Computed values

Ru(dmbd)(CO)3 adsorbed on Al/Ru-terminated RuAl(110), dmbd: 2,3-dimethylbutadiene by optB88-vdW//rev-vdW-DF2 (remark: the same calculation in rev-vdW-DF2 missed its lab check on binding energies; some starts fell apart, so it may be short-lived) => harmonic free energy of adsorption at 10 Pa (200 °C) -1.28 eV, harmonic free energy of adsorption at 10 Pa (300 °C) -0.94 eV, harmonic free energy of adsorption at 10 Pa (400 °C) -0.61 eV
CHCCHCHCCH on Rh(100) by r2SCAN+rVV10//rev-vdW-DF2 (remark: the same calculation in rev-vdW-DF2 missed its lab check on binding energies) => harmonic free energy of adsorption at 10 Pa (200 °C) -5.78 eV, harmonic free energy of adsorption at 10 Pa (300 °C) -5.43 eV, harmonic free energy of adsorption at 10 Pa (400 °C) -5.10 eV
Cu(hfac)(cod) adsorbed on Al/Cu-terminated η2-CuAl(001) (axes b < c < a), cod: 1,5-cyclooctadiene, hfac: hexafluoroacetylacetonate by RPBE//rev-vdW-DF2 (remark: the same calculation in rev-vdW-DF2 missed its lab check on binding energies; an adsorbed state has a lower form, perhaps behind a barrier; some starts fell apart, so it may be short-lived) => harmonic free energy of adsorption at 10 Pa (200 °C) 0.42 eV, harmonic free energy of adsorption at 10 Pa (300 °C) 0.74 eV, harmonic free energy of adsorption at 10 Pa (400 °C) 1.06 eV
Al(CH$_3$CH(CH$_2$)CH$_3$)2F on the Al termination of Ni$_2$Al$_3$(10-11) by optB88-vdW//rev-vdW-DF2 (remark: the same calculation in rev-vdW-DF2 missed its lab check on binding energies) => harmonic free energy of adsorption at 10 Pa (200 °C) -0.89 eV, harmonic free energy of adsorption at 10 Pa (300 °C) -0.59 eV, harmonic free energy of adsorption at 10 Pa (400 °C) -0.30 eV
SiBr2I2 adsorbed on Si-terminated Mo5Si3(110) by r2SCAN+rVV10//rev-vdW-DF2 (remark: the same calculation in rev-vdW-DF2 missed its lab check on binding energies) => harmonic free energy of adsorption at 10 Pa (200 °C) -1.01 eV, harmonic free energy of adsorption at 10 Pa (300 °C) -0.73 eV, harmonic free energy of adsorption at 10 Pa (400 °C) -0.46 eV
ZnF$_2$ on Pt(111) by optB88-vdW//rev-vdW-DF2 (remark: the same calculation in rev-vdW-DF2 missed its lab check on binding energies) => harmonic free energy of adsorption at 10 Pa (200 °C) -0.05 eV, harmonic free energy of adsorption at 10 Pa (300 °C) 0.16 eV, harmonic free energy of adsorption at 10 Pa (400 °C) 0.37 eV
[CH3][N]1[SiH]2[N]([CH3])[C]12[CH3] adsorbed on Ni/Si-terminated NiSi(010) (axes b < a < c) by rev-vdW-DF2 (remark: this method missed its lab check on binding energies; a pose with a barely broken bond is lower; some starts fell apart, so it may be short-lived) => harmonic free energy of adsorption at 10 Pa (200 °C) -1.56 eV, harmonic free energy of adsorption at 10 Pa (300 °C) -1.20 eV, harmonic free energy of adsorption at 10 Pa (400 °C) -0.86 eV
AlH2(iPr-amd) adsorbed on Co(0001), iPr-amd: N,N'-diisopropylacetamidinate by r2SCAN+rVV10//rev-vdW-DF2 (remark: the same calculation in rev-vdW-DF2 missed its lab check on binding energies) => harmonic free energy of adsorption at 10 Pa (400 °C) -0.23 eV